DFT results

Calculations on ZrTaTiWC4 (Cm) with TPSS (remark: doubtful: it includes the strain energy of another functional's geometry) yield an energy relative to the composition-weighted average of ZrTi2WC4 and ZrTa2WC4 in their C2/m forms of -12.64 meV atom⁻¹.